Simulation summary

BaMg2N2 (I4/mmm) by r2SCAN → electrons per atom (filled shells, Ba 5p) 6.0, band centre from the valence band top (filled shells, Ba 5p) -13.04 eV, electrons per atom (filled shells, N 2p) 5.0, band centre from the valence band top (filled shells, N 2p) -1.40 eV
VFe3Ir12 intermetallic (P4/mmm, no. 123) by r2SCAN → electrons per atom (filled shells, V 3d) 3.8, band centre from the Fermi level (filled shells, V 3d) -2.65 eV, electrons per atom (filled shells, Fe 3d) 6.5, band centre from the Fermi level (filled shells, Fe 3d) -3.58 eV, electrons per atom (filled shells, Ir 5d) 7.9, band centre from the Fermi level (filled shells, Ir 5d) -3.55 eV
Sr10MgRu4O20 (strontium magnesium ruthenium oxide) (I4/m, no. 87) by r2SCAN → electrons per atom (filled shells, Ru 4d) 5.7, band centre from the valence band top (filled shells, Ru 4d) -4.52 eV, electrons per atom (filled shells, O 2p) 5.1, band centre from the valence band top (filled shells, O 2p) -3.41 eV
C18H15FO (Pc, no. 7) by r2SCAN+rVV10 → electrons per atom (filled shells, C 2p) 2.8, band centre from the valence band top (filled shells, C 2p) -4.40 eV, electrons per atom (filled shells, H 1s) 0.7, band centre from the valence band top (filled shells, H 1s) -5.37 eV, electrons per atom (filled shells, O 2p) 4.4, band centre from the valence band top (filled shells, O 2p) -3.43 eV
Ca2Pd3Sb2 (C2/m) by r2SCAN → electrons per atom (filled shells, Pd 4d) 9.5, band centre from the Fermi level (filled shells, Pd 4d) -2.97 eV, electrons per atom (filled shells, Sb 5s) 1.7, band centre from the Fermi level (filled shells, Sb 5s) -9.82 eV, electrons per atom (filled shells, Sb 5p) 3.9, band centre from the Fermi level (filled shells, Sb 5p) -3.29 eV
Pd4CuSb (palladium copper antimonide) (Cmmm, no. 65) by r2SCAN → electrons per atom (filled shells, Pd 4d) 9.4, band centre from the Fermi level (filled shells, Pd 4d) -2.91 eV, electrons per atom (filled shells, Cu 3d) 9.8, band centre from the Fermi level (filled shells, Cu 3d) -2.37 eV, electrons per atom (filled shells, Sb 5s) 1.5, band centre from the Fermi level (filled shells, Sb 5s) -10.57 eV
Sr2PdCu6Si (R-3m) by r2SCAN → electrons per atom (filled shells, Pd 4d) 9.6, band centre from the Fermi level (filled shells, Pd 4d) -2.98 eV, electrons per atom (filled shells, Cu 3d) 9.8, band centre from the Fermi level (filled shells, Cu 3d) -3.24 eV, electrons per atom (filled shells, Si 3p) 3.8, band centre from the Fermi level (filled shells, Si 3p) -3.63 eV
TiMn3Ga2C2 (P3m1) by r2SCAN → electrons per atom (filled shells, Ti 3d) 2.9, band centre from the Fermi level (filled shells, Ti 3d) -2.60 eV, electrons per atom (filled shells, Mn 3d) 5.6, band centre from the Fermi level (filled shells, Mn 3d) -2.99 eV, electrons per atom (filled shells, Ga 4s) 1.2, band centre from the Fermi level (filled shells, Ga 4s) -6.62 eV